compound  symmetry  functional  result
C7H12ClNO3S  P-1  r2SCAN+rVV10  2p orbital population per C atom (occupied states) 2.7; barycentre of the filled part of the C 2p band referenced to the valence band edge E_v -4.68 eV; 1s orbital population per H atom (occupied states) 0.6; barycentre of the filled part of the H 1s band referenced to the valence band edge E_v -5.65 eV; 2p orbital population per O atom (occupied states) 4.6; barycentre of the filled part of the O 2p band referenced to the valence band edge E_v -3.74 eV
rocksalt GdN  -  r²SCAN  5d orbital population per Gd atom (occupied states) 1.4; occupied Gd 5d band center relative to the Fermi level -2.26 eV; 4f orbital population per Gd atom (occupied states) 7.0; occupied Gd 4f band center relative to the Fermi level -3.79 eV; 2p orbital population per N atom (occupied states) 4.1; occupied N 2p band center relative to the Fermi level -2.10 eV
AuNi4Tb  F-43m  r²SCAN  5d orbital population per Tb atom (occupied states) 2.6; occupied Tb 5d band center relative to the Fermi level -2.77 eV; 3d orbital population per Ni atom (occupied states) 8.9; occupied Ni 3d band center relative to the Fermi level -1.58 eV; 5d orbital population per Au atom (occupied states) 9.6; occupied Au 5d band center relative to the Fermi level -4.65 eV
AgNpO4  P2_1/c  r²SCAN  4d orbital population per Ag atom (occupied states) 9.8; barycentre of the filled part of the Ag 4d band referenced to the valence band edge E_v -1.93 eV; 6d orbital population per Np atom (occupied states) 1.7; barycentre of the filled part of the Np 6d band referenced to the valence band edge E_v -4.53 eV; 5f orbital population per Np atom (occupied states) 3.6; barycentre of the filled part of the Np 5f band referenced to the valence band edge E_v -2.89 eV
CsK3Te2  Pmc2_1  r2SCAN+rVV10  5p orbital population per Cs atom (occupied states) 6.0; barycentre of the filled part of the Cs 5p band referenced to the valence band edge E_v -8.37 eV; 3p orbital population per K atom (occupied states) 6.0; barycentre of the filled part of the K 3p band referenced to the valence band edge E_v -13.71 eV; 5s orbital population per Te atom (occupied states) 1.8; barycentre of the filled part of the Te 5s band referenced to the valence band edge E_v -8.90 eV
Ti2TaC3  Pnma  r²SCAN  3d orbital population per Ti atom (occupied states) 2.7; occupied Ti 3d band center relative to the Fermi level -3.69 eV; 5d orbital population per Ta atom (occupied states) 3.7; 2p orbital population per C atom (occupied states) 3.4; occupied C 2p band center relative to the Fermi level -3.92 eV
K3NpS8Sc3  R-3m  r2SCAN+rVV10  3p orbital population per S atom (occupied states) 4.8; barycentre of the filled part of the S 3p band referenced to the valence band edge E_v -2.34 eV
Ba3SnN  P63/mmc  r2SCAN+rVV10  2p orbital population per N atom (occupied states) 4.7; occupied N 2p band center relative to the Fermi level -1.34 eV
C2F5LaN4Sr3  Cm  r²SCAN  2p orbital population per N atom (occupied states) 4.0; barycentre of the filled part of the N 2p band referenced to the valence band edge E_v -2.52 eV; 2p orbital population per F atom (occupied states) 5.7; barycentre of the filled part of the F 2p band referenced to the valence band edge E_v -4.13 eV
CoSnY  C2/m  r²SCAN  5p orbital population per Sn atom (occupied states) 3.0; occupied Sn 5p band center relative to the Fermi level -3.05 eV
BiPd2Sc5  I4/mcm  r²SCAN  6p orbital population per Bi atom (occupied states) 4.0; occupied Bi 6p band center relative to the Fermi level -3.35 eV
MgPdRhSn  F-43m  r²SCAN  4d orbital population per Rh atom (occupied states) 8.7; occupied Rh 4d band center relative to the Fermi level -2.47 eV; 4d orbital population per Pd atom (occupied states) 9.5; occupied Pd 4d band center relative to the Fermi level -3.67 eV; 5s orbital population per Sn atom (occupied states) 1.4; occupied Sn 5s band center relative to the Fermi level -8.67 eV